DFT results

Calculations on the (11-20) surface of Tl2Mg24Te13Se13 in R3 with r2SCAN (remark: may be polar) yield a surface energy σ of 0.5 J/m2.
With r2SCAN, we obtain for the (01-15) surface of Ti4Mn2CoSn in R-3m a surface energy σ of 1.8 J/m2.
Calculations on the Sc3MgCu8 (01-12) surface in P3m1, No. 156 with r2SCAN yield a surface energy σ of 1.6 J/m2.
Calculations on the CaCu5-type ThNi5 (21-31) surface with r2SCAN yield a surface energy σ of 2.2 J/m2.